DFT results

Crystal; Symmetry; Case; Method; Remark; Result
Tl2NbO3F; I4mm; -0.5% uniaxial strain along [100]; PBEsol; doubtful; hole mass (harmonic mean over directions) 0.874 m_e
orthorhombic O₃Se; Ama2; -; rev-vdW-DF2; -; hole mass (harmonic mean over directions) 2.464 m_e
monoclinic C₆H₉BrN₂Se₂; C2/c; using the C₆H₉BrN₂S₂ cell parameters; r²SCAN+D3(BJ); doubtful: the cell isn't fully relaxed; hole mass (harmonic mean over directions) 2.579 m_e
rhombohedral Al₄As₄HgSe; R3m; using the HgGa₄As₄Se cell parameters; BLYP; -; hole mass (harmonic mean over directions) 0.297 m_e
triclinic C₄H₁₂Br₆O₄Ta₂; P1̄; -; r²SCAN+D3(BJ)-ATM+SOC; doubtful; hole mass (harmonic mean over directions) 6.798 m_e
tetragonal Al₄Ga₂P₃Sb₃; P4̄m2; -1.2% (001) biaxial strain; PBEsol+D3; -; hole mass (harmonic mean over directions) 0.189 m_e
triclinic C₆H₆Cl₂N₂O; P1̄; -; rVV10; -; "hole mass (harmonic mean over directions) 3.048 m_e; shear modulus (Hill average) 5.64 GPa; Young's modulus (Hill average) 15.18 GPa; Poisson's ratio (Hill average) 0.346"
monoclinic K₂O₆TiZr; Cm; -; r2SCAN; doubtful; hole mass (harmonic mean over directions) 4.693 m_e